Computed values

| formula | space group | system | method | formation energy E_f [eV] |
|---|---|---|---|---|
| MnFe2Co2Ni7 | P-4m2 | neutral Co-on-Fe antisite, 48-atom cell, from the pure elements | GGA-PBEsol | 0.33 |